Computed values

SevenNet-0 (machine-learned potential) predicts that Na2CoCrO4 [P-3m1] has a min. optical phonon freq. at Γ (imag. as negative) of 54.03 1/cm.
DFT (LDA) gives CuZr [Pm-3m] (remark: doubtful: it includes the strain energy of another functional's geometry) an enthalpy of formation of -0.11 eV/atom.
DFT-r2SCAN predicts that VTiCN [Cm] has an enthalpy of formation of -1.23 eV/atom.
PBEsol+U gives Pb2TiSnO6 [P4/mmm] a volume of 12.8 A^3/atom.
MEAM (force field) gives Co3Pd [C2/m] (-0.75% biaxial strain in the (001) plane) a volume of 12.1 A^3/atom.
PW91 gives CuNi2AgAl4 [P4/mmm] a DOS near E_F (about ±0.2 eV) of 0.224 states/eV per atom.
GFN1-xTB (tight binding) predicts that ordered Sn0.0625Si0.4375Ge0.5 [Cm] has a volume of 23.6 A^3/atom.
DFT-r2SCAN gives ZnSiN2 [R3m] a calculated lowest direct band-gap energy E_dir of 1.135 eV.
DFT-r2SCAN gives ordered KAl1.5Ga1.5 [R3m] a DOS near E_F (about ±0.2 eV) of 0.240 states/eV per atom.
GFN1-xTB (tight binding) predicts that PbSi3Ge4 [P-4m2] has a DOS near E_F (about ±0.2 eV) of 0.040 states/eV per atom, a G_Hill of 29.60 GPa, an isotropic Young's modulus in the Voigt–Reuss–Hill (VRH) scheme of 77.45 GPa, an elastic stiffness constant C11 of 112.8 GPa, an elastic stiffness constant C12 of 35.75 GPa and an elastic stiffness constant C13 of 52.95 GPa.
DFT-r2SCAN predicts that CrTiN2 [P4/mmm] (uniaxially strained by +3.6% along [001]) has a volume of 9.5 A^3/atom.
DFT-PBE predicts that ordered GaAs0.25Sb0.75 [Amm2] (uniaxially strained by -0.5% along [010]) has a d_max from As to its first coordination shell of 2.585 angstrom and a mean ε_trans of 0.112 %.
DFT-PBEsol predicts that Ti4CoNi3Si4 [Pm] ((001)-plane biaxial strain: +2%) has a DOS near E_F (about ±0.4 eV) of 0.676 states/eV per atom.
DFT-PBE gives iridium diselenide [P42/mnm] a density ρ of 9.109 g/cm³, an average nearest-neighbor distance of 2.482 angstrom, a unit-cell parameter a of 5.691 angstrom, a unit-cell edge length c of 3.942 angstrom and a mean Se-site bond distance (CN = 3) of 2.496 angstrom.
PBEsol+SOC gives Bi2PbHfO6 [R-3] (under 3 GPa pressure) an electron band mass of 0.82 m₀.
PBE+D3(BJ) predicts that Sb2AsPF [C2/m] ((001)-plane biaxial strain: +1%) has a d_max from As to its first coordination shell of 2.725 angstrom and a strain component in the direction normal to (001) of -0.741 %.